OH-terminated α-cristobalite SiO2(101) with 4.9 single Si-OH groups per nm², band of the Si-O stretch of OH bonded to Hf and Si (one mode per cell) at the reacting site after the step O-HfBr3* + H2S → O-HfBr2(SH)* + HBr (earlier: HfBr4 binds at O-H and loses Br as HBr), 1.6 nm² cell by DFT-PBEsol (remark: such values missed their lab check in r2SCAN+rVV10; the product may have lower forms) → harmonic frequency ω 799 1/cm